With DFT (r2SCAN), we obtain for W on In's site near the interface of amorphous Al2O3 on bixbyite In2O3(001) (6.6 Å into the bixbyite In2O3 from interface 1) (remark: one site in one model; one charge is only metastable; the same calculation in HSE06 missed its lab check) a transition level above valence band of bixbyite In2O3 (+3/+2) of 1.90 eV.